At the HLE17 level, a monoclinic potassium tantalum oxide(110) slab (#15) (7.8 Å thick) shows an ionization energy of 6.5 eV.
At the HISS level, a monoclinic ordered Mg0.25Cd0.25Zn0.5Se(010) slab (#8) (4.1 Å thick) shows an ionization energy of 6.9 eV.
According to r2SCAN, the (11-20) surface of KLaS2 (R-3m) (10.6 Å film) has an ionization energy of 4.5 eV.
At the r2SCAN+D3(BJ)-ATM level, a two-dimensional structure of ZrSnS4 shows an ionization energy of 7.0 eV.
According to HSE06, the (110) surface of monoclinic potassium tetrafluoropalladate(II) (#12) (10.0 Å thick) has an ionization energy of 6.0 eV.
At the HISS level, a tetragonal K2CdGeSe4(100) slab (#121) (4.0 Å thick) shows an ionization energy of 6.4 eV.
According to r2SCAN, the (11-20) surface of ScVO3 (R-3) (10.3 Å film) has an ionization energy of 3.9 eV.
At the HSEsol level, a two-dimensional structure of MgVI4 shows an ionization energy of 6.4 eV.
At the PBEsol level, the (11-20) surface of MgCd3SeTe3 (P3m1) (6.8 Å film) shows an ionization energy of 5.6 eV.
According to r2SCAN, a hexagonal LiAuC2(11-20) slab (#187) (16.9 Å thick) has an ionization energy of 6.0 eV.
According to MS0, the (10-10) surface of Mg2SeTe (R-3m) (10.4 Å film) has an ionization energy of 4.4 eV.
According to r2SCAN, a (110)-oriented slab of CaCuBi (ca. 9 Å thick, outermost calcium exchanged for magnesium) has an ionization energy of 4.1 eV.
According to HSE12, a two-dimensional structure of WMo2Se4Te2 (remark: doubtful) has an ionization energy of 5.9 eV.
At the HISS level, a trigonal Cd3STe2(11-20) slab (#156) (11.1 Å thick) shows an ionization energy of 6.1 eV.
According to PBEsol, a monoclinic TaPt2Se3Te3(010) slab (#8) (7.7 Å thick) has an ionization energy of 5.0 eV.
According to AM05, a tetragonal NaAg2Cl3(100) slab (#139) (5.8 Å thick) has an ionization energy of 5.0 eV.